First-principles data

At the VASP (HSE06 on PBE+U geometries) level, GaN containing carbon as an impurity shows a defect energy level relative to the valence band maximum of 0.9577 eV, a log10 of the capture coefficient for holes of -6.83 cm³/s, a temperature of the DLTS peak maximum of 433 K and an electron capture coefficient (radiative) of 0.457 10⁻¹³ cm³/s.

According to VASP (HSE06 on PBE+U geometries), the C impurity in a 10 nm Ga17In19N36 layer has a defect energy level relative to the valence band maximum of 0.9073 eV, a log₁₀ of the Shockley-Read-Hall (SRH) carrier lifetime of -8.97 s and a common logarithm of the IQE at 10 amperes per square centimeter of -0.974 %.

At the VASP (PBE+U) level, Sr in 10 nm of Ga19In17N36 shows a defect energy level relative to the valence band maximum of 0.7518 eV, an e⁻ capture barrier of 0.141 eV, a log₁₀ of the Shockley-Read-Hall (SRH) carrier lifetime of -8.40 s and an IQE at 1000 A/cm² of 26.8 %.

According to VASP (HSE06 on PBE+U geometries), Ca in a 250 nm Ga18In18N36 layer doped at 1 × 10¹⁸ cm⁻³ has a defect energy level relative to the valence band maximum of 0.5262 eV, a log₁₀ of the Shockley-Read-Hall (SRH) carrier lifetime of -8.87 s and an OCV of 1.20 V.

According to HSE06 with charge correction, the Be impurity in a 15 nm Ga22In14N36 layer has a defect energy level relative to the valence band maximum of 0.8397 eV.